Simulation summary

an O vacancy in amorphous In-Ga-Zn oxide (In:Ga:Zn = 10:1:1) was studied in HSE06 + transition-state theory with r²SCAN prefactors (remark: a learned potential made the glass; not checked against measurements), where its standard deviation across samples of the Arrhenius activation energy of defect diffusion, charge state +2, 100 to 400 °C equals 0.11 eV. an O vacancy in amorphous In-Ga-Zn oxide (In:Ga:Zn = 2:1:1) was studied in HSE06 (relaxed in HSE06) + transition-state theory with r²SCAN prefactors (remark: a learned potential made the glass; not checked against measurements), where its standard deviation across samples of the Arrhenius activation energy of defect diffusion, charge state +2, 100 to 400 °C equals 0.20 eV. Within r²SCAN + transition-state theory, oxygen vacancy in amorphous indium–gallium oxide (In:Ga atomic ratio 2:1) (remark: a learned potential made the glass; not checked against measurements) is found to have a standard deviation across samples of the Arrhenius activation energy of defect diffusion, charge state +2, 100 to 400 °C of 0.25 eV. an O vacancy in amorphous InGaZnO4 of low density (4.75 g/cm³) was studied in DD-PBE0 + transition-state theory with r²SCAN prefactors (remark: a learned potential made the glass; not checked against measurements), where its standard deviation across samples of the Arrhenius activation energy of defect diffusion, charge state +2, 100 to 400 °C equals 0.19 eV.